DFT results

amorphous SiO2 with 4.1 OH per nm², band of the O-H stretch of hydrogen-bonded OH bonded to Si (the higher in wavenumber of 2 such; 2 modes per cell) at the reacting site after the step O-SiHCl2* + H2O → O-SiHCl(OH)* + HCl (earlier: SiHCl3 binds at O-H and loses Cl as HCl), 1.5 nm² cell / r2SCAN+rVV10 (remark: such values missed their lab check in r2SCAN+rVV10; one small patch, and a learned potential made the glass; the product may have lower forms) / harmonic vibrational frequency (intensity-weighted average): 3474 cm^-1 / harmonic frequency with H replaced by D: 2532 cm^-1
otherwise H-covered Si(001)-2×1, with its top layer of Ge, band of the symmetric Ge-B stretch of BH2 bonded to two Ge (one mode per cell) at the reacting site after the step B2H6(g) → BH3* + BH3(g) (at the two atoms of one dimer (bare Ge and bare Ge)), 2.4 nm² surface cell / r2SCAN+rVV10 (remark: the product may have lower forms) / harmonic wavenumber: 471 cm^-1 / harmonic frequency with H replaced by D: 444 cm^-1